ωB97M-V/C-PCM//B3LYP-D4 run on OH⁻-induced splitting of the Si–N bond of the water-solvated silicon nitride cluster SiF3-NHSiH3, 4 extra explicit H2O, [etchant] = 1 M, associative pathway (remark: this method missed its lab check; the change with temperature is unreliable; ωB97M-V's Si-N barriers are far below those from measured etch rates) finished: log10 of the Eyring rate per bond in s⁻¹ (80 °C, 1 mol/L of etchant) = 4.2
PBE0-D3(BJ)/SMD//B3LYP-D4 run on the aqueous cleavage of the Sc-O bond of ScF2(H2O)-OSc(OH)2(H2O) (a cluster model of Sc2O3) by H2O2 (keeping its O-O bond), 3 further explicit waters, etchant at 1 mol/L, a path on which the metal first binds the new group (remark: this method missed its lab check; the change with temperature is unreliable; the metal has fewer neighbors than in many solids, so may react far more easily than its film; the metal may hold too few waters; ωB97M-V's barriers on metals are below measured ones; forms with a further bridge, which can be much lower, were left out) finished: log10 of the Eyring rate per bond in s⁻¹ (80 °C, 1 mol/L of etchant) = 7.2
ωB97M-V/C-PCM//B3LYP-D4 run on F⁻-induced Mo–O bond scission in the MoO3 model cluster MoO2(OH)-OMoO2OH in water, 1 further explicit water, [etchant] = 1 M, path with the metal binding the incoming group first (remark: this method missed its lab check; the change with temperature is unreliable; the metal has fewer neighbors than in many solids, so may react far more easily than its film; the metal may hold too few waters; with so few waters the barrier may be far off; ωB97M-V's barriers on metals are below measured ones; forms with a further bridge, which can be much lower, were left out) finished: log10 of the Eyring rate per bond in s⁻¹ (80 °C, 1 mol/L of etchant) = 6.5